Computed values

PBEsol+D3 run on CaAu₂Si₂, (100)-oriented film, film thickness ~11 Å finished: DOS within ~0.2 eV of EF = 0.399 states/eV per atom